## TiScB$_4$ in P6/mmm, temperature: 1600
PET-MAD corrected by r2SCAN, by classical dynamics results
linear thermal expansivity α averaged over 300–1600 K in molecular dynamics with a DFT-corrected ML force field: 9.6 ppm/K